DFT results

Within r²SCAN+rVV10, the reaction Sn(NMe2)4 → Sn(NMe2)3* + NMe2* (dissociative adsorption) on bare anatase TiO2(101) (1.16 nm² cell) is found to have a highest occupied level of the slab (before the step, relative to vacuum) of -7.86 eV, a lowest unoccupied level of the slab (before the step, relative to vacuum) of -4.97 eV and a change in the cell's outward dipole (with the products adsorbed, from the surface before the step) of 0.82 e Å.

Within r²SCAN+rVV10, the reaction O-H* + TiF4 → O-TiF3* + HF (first ligand exchange) on hydroxylated monoclinic HfO₂(1̄11), with 2.3 terminal OH and 2.3 bridging OH per nm² (1.31 nm² cell) is found to have a highest occupied level of the slab (after the step, with any gaseous product gone, relative to vacuum) of -7.60 eV, a lowest unoccupied level of the slab (after the step, with any gaseous product gone, relative to vacuum) of -3.66 eV and a change in the cell's outward dipole (after the step, with any gaseous product gone, from the surface before the step) of -0.41 e Å.

The reaction O-Sn(tBu)(NMe2)2* + NH3 → O-Sn(tBu)(NH2)(NMe2)* + HNMe2 (co-reactant's ligand exchange; following O-H* + Sn(tBu)(NMe2)3 → O-Sn(tBu)(NMe2)2* + HNMe2; the grafted Sn is bonded to one O of the surface) on (101) surface of α-cristobalite SiO₂ with 4.9 Q³ silanols per nm² (1.63 nm² cell) was studied in r²SCAN+rVV10, where its highest occupied level of the slab (before the step, relative to vacuum) equals -5.40 eV, its lowest unoccupied level of the slab (before the step, relative to vacuum) equals -1.45 eV and its change in the cell's outward dipole (at the transition state, from the surface before the step) equals 0.26 e Å.

Within r²SCAN+rVV10, YF₃(010) with one added YF₃ unit (1.66 nm² cell) is found to have a highest occupied level of the slab (relative to vacuum) of -9.33 eV and a lowest unoccupied level of the slab (relative to vacuum) of -2.13 eV.

Within r²SCAN+rVV10, the reaction O-Ta(NtBu)(NEt2)2* + H2O → O-Ta(NtBu)(NEt2)(OH)* + HNEt2 (co-reactant's ligand exchange; following O-H* + Ta(NtBu)(NEt2)3 → O-Ta(NtBu)(NEt2)2* + HNEt2; the grafted Ta is bonded to one O and two OH of the surface) on α-Al₂O₃(0001) hydroxylated to 15.3 bridging OH/nm² (1.37 nm² cell) is found to have a highest occupied level of the slab (before the step, relative to vacuum) of -4.63 eV, a lowest unoccupied level of the slab (before the step, relative to vacuum) of -0.91 eV and a change in the cell's outward dipole (at the transition state, from the surface before the step) of 0.43 e Å.

The etch step (*Ge)SiH3 + *Ge-H → *Ge + *Ge + SiH4(g) (SiH4 leaving, with a neighbour's H; once the site has reacted with 2 H2) on Si₀.₅Ge₀.₅(100)-2×1 with one H saturating the dangling bond of each dimer atom (at the Si that starts bonded to H at 1.48, H at 1.48, H at 1.49 and Ge at 2.39 Å, whose 2.39 Å bond breaks, 1.22 nm² cell) was studied in r²SCAN+rVV10 (remark: its k-points omit Γ, so the gap may be too wide; may include the relief of strain in an etched pit; one random arrangement of the alloy), where its highest occupied level of the slab (after the step, with any gaseous product gone, relative to vacuum) equals -5.17 eV and its lowest unoccupied level of the slab (after the step, with any gaseous product gone, relative to vacuum) equals -4.44 eV.

The etch step HBr(g) → Br (on 2 La) + H (on 1 OH) (HBr splitting its H-Br bond, starting over La and O) on hydroxylated hexagonal La2O3(0001), with 10.0 OH per nm² (1.20 nm² cell) was studied in r²SCAN+rVV10 (remark: the surface has many forms, and lower ones may exist; the surface is metastable, as it has a lower form), where its highest occupied level of the slab (before the step, relative to vacuum) equals -4.61 eV, its lowest unoccupied level of the slab (before the step, relative to vacuum) equals -0.85 eV and its change in the cell's outward dipole (with the products adsorbed, from the surface before the step) equals -0.66 e Å.

Within r²SCAN+rVV10, the etch step (*Ge)3GeCl + F(g) → (*Ge)2GeClF + *Ge• (F• breaking the Ge-Ge back bond) on Cl-terminated Ge(111) (one Cl per surface Ge atom) (1.25 nm² cell) (remark: its k-points omit Γ, so the gap may be too wide) is found to have a highest occupied level of the slab (before the step, relative to vacuum) of -6.28 eV, a lowest unoccupied level of the slab (before the step, relative to vacuum) of -4.91 eV, a highest occupied level of the slab (after the step, with any gaseous product gone, relative to vacuum) of -6.14 eV and a lowest unoccupied level of the slab (after the step, with any gaseous product gone, relative to vacuum) of -5.91 eV.

Within r²SCAN+rVV10, the etch step *Ga + *NH2 + HF(g) + NH3(g) → *Ga-F + NH3(g) + NH3(g) (HF turning NH2 into NH3, with NH3 as the proton's relay) on NH₂- and H-covered (101̄0) face of GaN (one NH₂ on each topmost gallium, one H on each topmost nitrogen) (0.99 nm² cell) is found to have a highest occupied level of the slab (before the step, relative to vacuum) of -5.09 eV, a lowest unoccupied level of the slab (before the step, relative to vacuum) of -2.53 eV, a highest occupied level of the slab (after the step, with any gaseous product gone, relative to vacuum) of -5.39 eV and a lowest unoccupied level of the slab (after the step, with any gaseous product gone, relative to vacuum) of -2.82 eV.

The etch step (*Si)(*SiH)2Si• + CH3Cl(g) → (*Si)(*SiH)2SiCl + CH3(g) (the dangling bond taking Cl from CH3Cl) on H-terminated Si(110) (one H per surface Si atom) (1.25 nm² cell) was studied in r²SCAN+rVV10 (remark: its k-points omit Γ, so the gap may be too wide), where its highest occupied level of the slab (before the step, relative to vacuum) equals -5.07 eV, its lowest unoccupied level of the slab (before the step, relative to vacuum) equals -3.87 eV and its highest occupied level of the slab (after the step, with any gaseous product gone, relative to vacuum) equals -5.47 eV.

The etch step *ZrF4 + *O + HF(g) + HF(g) → *ZrF4-F + *O-H + HF(g) (HF splitting its H-F bond over ZrF4 and O, with a second HF as the proton's relay) on fluorinated m-ZrO₂ (1̄11) surface with 18.0 F per nm² (at a site with one Zr that starts bonded to O at 1.97, O at 1.99, O at 2.24, F at 2.02, F at 2.07, F at 2.16 and F at 2.36 Å, 1.33 nm² cell) was studied in r²SCAN+rVV10 (remark: the surface is metastable, as it has a lower form), where its highest occupied level of the slab (after the step, with any gaseous product gone, relative to vacuum) equals -9.72 eV, its lowest unoccupied level of the slab (after the step, with any gaseous product gone, relative to vacuum) equals -5.11 eV and its change in the cell's outward dipole (after the step, with any gaseous product gone, from the surface before the step) equals -0.10 e Å.

The etch step *SbH + HF(g) → F (on 1 Ga) + *SbH-H (HF splitting its H-F bond; once the site has reacted with 1 HF) on unpassivated GaSb(110) surface (1.58 nm² cell) was studied in r²SCAN+rVV10 (remark: its k-points omit Γ, so the gap may be too wide), where its highest occupied level of the slab (before the step, relative to vacuum) equals -5.33 eV and its lowest unoccupied level of the slab (before the step, relative to vacuum) equals -4.00 eV.

The etch step *NH + HCl(g) → Cl (held as an anion, near the surface but with no covalent bond to it) + *NH-H (HCl splitting its H-Cl bond) on OH- and H-covered (101̄0) face of AlN (one OH on each topmost aluminum, one H on each topmost nitrogen) (0.93 nm² cell) was studied in r²SCAN+rVV10 (remark: the surface is metastable, as it has a lower form), where its highest occupied level of the slab (before the step, relative to vacuum) equals -6.95 eV and its lowest unoccupied level of the slab (before the step, relative to vacuum) equals -1.85 eV.

Within r²SCAN+rVV10, the reaction O-H* + AlMe3 → O-AlMe2* + CH4 (first ligand exchange) on 4H-SiC(0001) with 1 ML OH (one per top Si) (0.98 nm² cell) (remark: on the hexagonally stacked one of this polytype's two terraces) is found to have a highest occupied level of the slab (before the step, relative to vacuum) of -5.79 eV, a lowest unoccupied level of the slab (before the step, relative to vacuum) of -3.01 eV and a change in the cell's outward dipole (at the transition state, from the surface before the step) of -0.08 e Å.

Within r²SCAN+rVV10, the etch step (*N)2(*NH)SiH + H2O(g) → (*N)2(*NH)Si(OH) + H2(g) (H2O replacing H) on Si-H/NH-terminated β-Si₃N₄(0001) at 6.0 and 6.0 nm⁻² respectively (1.50 nm² cell) is found to have a highest occupied level of the slab (after the step, with any gaseous product gone, relative to vacuum) of -5.02 eV, a lowest unoccupied level of the slab (after the step, with any gaseous product gone, relative to vacuum) of -0.59 eV and a change in the cell's outward dipole (after the step, with any gaseous product gone, from the surface before the step) of 0.11 e Å.

The reaction Zn(C2H5)2(g) → ZnC2H5* + C2H5* (dissociative adsorption; ZnC2H5 goes to the P atom and C2H5 to the Ga atom) at the two atoms of one dimer (bare Ga and bare P) on clean GaP(001)-2×4 with mixed dimers (2.36 nm² cell) was studied in r²SCAN+rVV10 (remark: its k-points omit Γ, so the gap may be too wide), where its highest occupied level of the slab (before the step, relative to vacuum) equals -4.89 eV and its lowest unoccupied level of the slab (before the step, relative to vacuum) equals -3.41 eV.